According to WC, bismuth oxytelluride (Bi2O2Te) in I4/mmm, tetragonal has a density of states N(E) averaged over approximately EF ± 0.2 eV of 0.045 states/eV per atom. At the PBE level, GePb2C2Sn in P3m1, trigonal shows an E_form of 1.03 eV per atom. According to PBEsol, Pd3PtAl3Ge in R3, rhombohedral (+0.8% equibiaxial strain in (0001)) has a V/N of 14.6 Å3/atom. According to PBE, SnSiO4 in P-3m1 has an E_form of -1.82 eV per atom. At the PBE level, SnWO5 in Pm, monoclinic (uniaxially strained by -1.2% along [001]) shows an energy difference ΔE with respect to the unstrained lattice of 0.711 meV per atom and a uniaxial stress σ (positive in tension) of -1.034 GPa. According to HSE06, SnO2 in P6222 has a calculated band gap of 3.71 eV. As measured, SnO2 (P42/mnm) has a band gap of 3.64 eV. According to PBE, MnCrGa2 in Fm-3m, cubic has a net spin moment of 1.11 Bohr magnetons per atom. At the PBE level, Sn3Ge2Si in P3m1 shows a density of states N(E) averaged over approximately EF ± 0.2 eV of 0.142 states/eV per atom.